Simulation summary

We ran PBEsol on HSE06 geometries on a nearest-neighbor Zn_Al–C_O pair in corundum (aluminum oxide) (net charge -1, spin quantum number 1, approx. C1 local symmetry) and found that its N↑ − N↓ summed over all Al atoms is 0.14 electrons, its N↑ − N↓ summed over all C atoms is 1.32 electrons, its N↑ − N↓ summed over all O atoms is 0.44 electrons and its N↑ − N↓ summed over all Zn atoms is 0.10 electrons.
We ran HSE06 on Mg on Al's site next to Ti on Al's site in wurtzite AlN in P63mc (charge -1, spin 1/2, about Cs symmetry) and found that its N↑ − N↓ summed over all Al atoms is 0.05 electrons, its N↑ − N↓ summed over all Mg atoms is 0.00 electrons, its N↑ − N↓ summed over all N atoms is 0.07 electrons and its N↑ − N↓ summed over all Ti atoms is 0.87 electrons.